## amorphous Ga-Zn-O with Ga:Zn = 5:1, O atom (bonded to 3 Ga at 1.83 to 2.07 Å), melt-quench model no. 5, without defects
LAK on r2SCAN geometries results
remark: such values missed their lab check; a learned potential made the glass
electric quadrupole coupling constant C_Q of the O-17 nucleus: 5.31 MHz

## bare GaN(10-10), reaction TiCl4 → TiCl3* + Cl* (dissociative adsorption), simulation cell of area 0.99 nm²
rev-vdW-DF2//r2SCAN+rVV10 results
remark: r2SCAN+rVV10 missed its lab check on barriers; a higher saddle may lie on the way; other bonds change too; the saddle covers only a later part of the step
E_act, referenced to the start of the path: 0.07 eV
transition-state energy relative to the separated reactants: -2.79 eV

## ferroelectric lithium niobate, yttrium at the niobium position (Y_Nb)
r2SCAN meta-GGA results
Q_Bader(Y), q = 0: 2.26 e

## cubic rocksalt (B1) Zn0.67Mg0.33O doped with aluminum on 12.5% of the cation sites, charge-balanced by vacancies on 6.25% of the cation sites, zero external stress, random alloy modelled by one Zn23Mg16Al6O48 SQS
r2SCAN+rVV10 results
average effective coordination number of O: 5.2
mean bond length at O sites: 2.061 Å